AgCl5FeRb (space group C2/c) / hybrid DFT (HSE06) / calculated band-gap energy 1.88 eV
Ag4GaInLi2 (space group P4/mmm) / DFT (r2SCAN) / absorptive part of the interband relative permittivity at 3 eV 9.8 / absorptive part of the interband relative permittivity at 5 eV 4.4
Ac2NiO6Pb (space group C2/m) / hybrid DFT (HSE06) / calculated direct gap Eg^dir 2.30 eV / calculated Eg (with SOC) 2.31 eV
Ag5Zn3 (space group Cmmm) / DFT (r2SCAN) / Ag–Zn nearest-neighbor distance 2.68 Å / first-neighbor distance r(Ag–Ag) 2.80 Å
AlCsLiSb2 (space group C2/m) / r2SCAN+rVV10 / calculated band-gap energy 0.00 eV
Mg2PtRh2Sc5 (space group P4/mbm) / DFT (r2SCAN) / absorptive part of the interband relative permittivity at 3 eV 10 / absorptive part of the interband relative permittivity at 5 eV 9.6
NdMnAsO (space group P4/nmm) / DFT (r2SCAN) / basal-plane hole effective mass 0.50 m_e / hole mass parallel to the c-axis 16 m_e
F2GeO (space group Pnna) / r2SCAN+rVV10 / shear modulus G 9.3 GPa / E 20.8 GPa / Poisson's ratio (μ) 0.12 / density 3.70 g/cm^3 / bulk modulus 8.8 GPa / universal anisotropy index A^U 0.70
Cl6Fr2RbSc (space group Fm-3m) / r2SCAN+rVV10 / calculated band-gap energy 4.59 eV
Y2Ir12P7 (space group P-3) / DFT (r2SCAN) / wavelength of the reflectance dip 630 nm / R at the reflectance dip 44 %
AgF6SnTl (space group P312) / DFT (r2SCAN) / basal-plane hole effective mass 38 m_e
Ge2La2Mg (space group P4/mbm) / DFT (r2SCAN) / intensity reflection coefficient at 450 nm 50 % / intensity reflection coefficient at 550 nm 51 % / intensity reflection coefficient at 633 nm 50 % / intensity reflection coefficient at 650 nm 50 %